Simulation summary

1. Br3 Cl3 Cs1 K1 Pt1 (R3m, rhombohedral), cell parameters taken from CsRbPtCl3Br3: DFT (PBE) incompressibility 7 GPa
2. InSbSe2Te (R3m): PET-OMAD-S+D3(BJ) (machine-learned potential) incompressibility 53 GPa
3. Ca8 Cd1 Mg1 Se10 (P3m1, trigonal): MACE-MPA-0 (machine-learned potential) incompressibility 41 GPa
4. Ge1 O8 Zr3 (Cmmm, orthorhombic): MACE-MPA-0+D3(BJ) (machine-learned potential) incompressibility 190 GPa
5. Ge1 Pd1 Pt1 Si1 (P4mm, tetragonal): PET-OMat-S (machine-learned potential) incompressibility 145 GPa
6. Au1 Zn3 (Pm-3m, cubic), cell parameters taken from AuCu3: DFT (r2SCAN) incompressibility 219 GPa
7. Pt2 Si4 Ti1 Zr1 (Pm, monoclinic): PET-MAD-S 1.6 (machine-learned potential) incompressibility 150 GPa
8. Na1 Sb1 (P4/mmm, tetragonal): DFT (PBE) incompressibility 33 GPa
9. Al2 Ga1 In1 O6 (R3, rhombohedral): SevenNet-0 (machine-learned potential) incompressibility 184 GPa
10. C1 N7 Ta4 Ti4 (Amm2, orthorhombic): MACE-MPA-0 (machine-learned potential) incompressibility 271 GPa
11. Mg2Zn2S3Se (P3m1): DFT (PBEsol) incompressibility 64 GPa
12. As1 B1 Ga1 Sb1 (R3m, rhombohedral): PET-OMat-S (machine-learned potential) incompressibility 74 GPa
13. N1 Ti1: DFT (LDA) incompressibility 326 GPa; vs expt.: bulk modulus = 318 GPa (rock-salt)
14. TiTaMo4 (Amm2): PET-OMat-S (machine-learned potential) incompressibility 212 GPa
15. Hf1 Mg4 O8 Si1 (F-43m, cubic): DFT (PBEsol) incompressibility 156 GPa
16. Cd1 O6 Sn5 (Cm, monoclinic): DFT (LDA) incompressibility 55 GPa